First-principles data

Ga4Ti2La in I4/mmm, #139 by r2SCAN meta-GGA => cell parameter a 6.902 angstrom, lattice constant c 5.473 angstrom, mass density 6.542 g/cm³, average distance from each atom to its closest neighbor 2.743 angstrom, closest atom–atom distance 2.688 angstrom
ZnSnPb4Te6 in P1, #1, neutral v_Pb defect (site 3 of 4), 36-atom host supercell by HSE06 hybrid DFT => computed largest energy gap near the Fermi level 0.954 eV, computed energy of the lowest unoccupied state relative to the highest occupied state 0.000 eV
Ga2In3AsSb4 in Imm2, #44, (100) face, t_film = 4.4 Å by MACE-MPA-0+D3(BJ) (machine-learned potential) => specific surface energy 0.5 J/m2
ZnScMg2 in I4/mmm, #139, (100) face, t_film = 11.3 Å by SOGGA (remark: doubtful) => DOS near E_F (about ±0.2 eV) 0.773 states/eV per atom
KAg2VO4 in I-42m, (100) surface, 14.5 Å film by DFT-LDA => electron affinity χ 4.5 eV
ZnScY2 in P4mm, #99, Lu_Y defect (next to 1 Sc, 8 Y and 4 Zn), substitution level 1/16 by HISS => DOS near E_F (about ±0.4 eV) 0.794 states/eV per atom
Cu5Ag4, (001) film, t_film ≈ 12 Å, surface ∥ parent {531}_cubic, outermost Ag → Rh by HSE03 => computed VBM–CBM gap 0.0 eV
FeBa3O4 in R-3c, #167 by mTASK => maximum spin magnetic moment on a single atom 3.568 μ_B
Al3Fe4, (001) film, ~10 Å thick ({100} of the parent cubic lattice) by DFT-LDA => computed VBM–CBM gap 0.0 eV
Bi2GaAlO8 in Immm, #71 by vdW-DF3-opt2 => Hill-averaged shear modulus G_H 75.95 GPa, E_VRH 198.0 GPa, frequency of the highest optical mode at Γ in the computed cell 671.7 cm^-1, ν (Hill average) 0.304, aggregate compressional wave velocity V_P 5.966 km s⁻¹, transverse wave speed c_T in a polycrystalline solid 3.168 km s⁻¹
Hf5C4N in I4/m, #87, (001) face, t_film = 9.2 Å by optB88-vdW (remark: doubtful: it includes the strain energy of another functional's geometry) => specific surface energy 2.1 J/m2
SnGa2Cr12 in I4/m, #87 by MACE-MPA-0 (machine-learned potential) => c44 102.7 GPa, frequency of the highest optical mode at Γ in the computed cell 255.7 cm^-1, ΔE_mix vs. I4/m Cr4Sn and I4/m Cr4Ga 6.593 meV atom⁻¹, ν (Hill average) 0.258, aggregate compressional wave velocity V_P 6.163 km s⁻¹, transverse wave speed c_T in a polycrystalline solid 3.519 km s⁻¹
ZnCd2SeSTe in Cm, #8 by mBEEF => computed VBM–CBM gap 0.4 eV
MgScCu2Ga2 in P-3m1, neutral Mg vacancy, 36-atom cell by N12 => DOS near E_F (about ±0.4 eV) 0.492 states/eV per atom
Rh2Ta, (001) film, approximately 12 Å thick by mBEEF => DOS near E_F (about ±0.2 eV) 0.499 states/eV per atom
AlCuTe2 in I-42d, #122, Sn_Te defect, substitution level 1/16 by r2SCAN meta-GGA => energy of substitution 2.3 eV